Calculated properties

Crystal  Theory  Bulk modulus [GPa]
cubic lutetium dihydride  PBE+D3(BJ)  97